formula & symmetry & theory & width of the photon-energy range with indefinite permittivity [eV] & C* (CIE L*C*h) & perceptual lightness L* & a* (CIE 1976 L*a*b*) & color coordinate b* & lowest plasma energy E$_{p}$ over electric-field directions [eV] \\
\hline
CuPd$_{6}$Zr & P4/mmm & r2SCAN & 0.00 & 4 & 80.3 & 0.00 & -4 & 3.92 \\